HSE12+SOC gives monoclinic Cu₂MgSiSeSTe₂ (space group Cm, #8) a harmonic mean of the directional hole effective masses of 0.365 m_e, a polycrystalline shear modulus in the Voigt-Reuss-Hill approximation of 24.62 GPa, an E_VRH of 64.40 GPa, a Γ-point frequency of the computational cell's topmost phonon branch of 457.8 cm⁻¹, a mixing energy relative to Cu₂MgSiSe₂Te₂ and Cu₂MgSiS₂Te₂ in the Fmm2 structure of -0.787 meV/atom and a Voigt-Reuss-Hill Poisson ratio ν_VRH of 0.308.
DFT (r2SCAN) predicts that trigonal GaSnO₃ (space group P3̄1m, #162) has a harmonic mean of the directional hole effective masses of 0.745 m_e.
hybrid DFT (HSE06) gives Na2LaBiS4 (space group P2/m) a harmonic mean of the directional hole effective masses of 0.542 m_e.
DFT (r2SCAN) gives rhombohedral Ba₂SrSc₄O₉ (space group R3̄m, #166) a harmonic mean of the directional hole effective masses of 1.248 m_e and a Γ-point frequency of the computational cell's topmost phonon branch of 748.4 cm⁻¹.
mTASK predicts that cubic strontium aluminate (space group Fd3̄m, #227) has a harmonic mean of the directional hole effective masses of 2.082 m_e.
optPBE-vdW gives tetragonal MgZn₂Se₃ (space group I4̄m2, #119) a harmonic mean of the directional hole effective masses of 0.310 m_e, a polycrystalline shear modulus in the Voigt-Reuss-Hill approximation of 21.82 GPa, an E_VRH of 57.36 GPa, an elastic constant C11 of 87.79 GPa and an elastic constant C12 of 24.36 GPa.
DFT (PBEsol) gives trigonal SrCa₂Sb₂ (space group P3̄m1, #164) a harmonic mean of the directional hole effective masses of 0.410 m_e, a polycrystalline shear modulus in the Voigt-Reuss-Hill approximation of 17.17 GPa, an E_VRH of 43.83 GPa, an elastic constant C11 of 59.90 GPa and an elastic constant C12 of 27.14 GPa.
DFT (r2SCAN) predicts that orthorhombic AgBSSe (space group I2₁2₁2₁, #24) (remark: doubtful) has a harmonic mean of the directional hole effective masses of 0.991 m_e.
DFT (r2SCAN) gives Zn2Si2P2SbAs (space group C2) a harmonic mean of the directional hole effective masses of 0.217 m_e, a Γ-point frequency of the computational cell's topmost phonon branch of 441.7 cm⁻¹ and a mixing energy relative to ZnSiPAs and ZnSiPSb in the I212121 structure of 5.186 meV/atom.
DFT (PBEsol) predicts that rhombohedral La₃Au₃Sb₂AsH₃ (space group R3, #146) (remark: doubtful: the gap is so narrow that the bands may be inverted) has a harmonic mean of the directional hole effective masses of 0.158 m_e.
TASK gives cubic RbKSe (space group F4̄3m, #216) (remark: doubtful) a harmonic mean of the directional hole effective masses of 3.746 m_e.
DFT (r2SCAN) gives CsNaHgO2 (space group I4mm) a harmonic mean of the directional hole effective masses of 1.608 m_e.
DFT (r2SCAN) gives monoclinic Mn₃ZnS₂Te₂ (space group Pm, #6) a harmonic mean of the directional hole effective masses of 0.909 m_e and a largest single-site spin moment (m_max) of 4.387 μB.
r2SCAN+SOC gives tetragonal K₂HfBrI₅ (space group I4mm, #107) a harmonic mean of the directional hole effective masses of 0.697 m_e.
DFT (PBEsol) predicts that monoclinic CaTlInBr₂Cl₂ (space group Cm, #8) has a harmonic mean of the directional hole effective masses of 1.409 m_e, a Γ-point frequency of the computational cell's topmost phonon branch of 231.1 cm⁻¹ and a mixing energy relative to CaTlInBr₄ and CaTlInCl₄ in the Cm structure of 2.757 meV/atom.
DFT (r2SCAN) gives orthorhombic Lu₂Sc₂S₄Br₃Cl (space group Fmm2, #42) a harmonic mean of the directional hole effective masses of 0.641 m_e.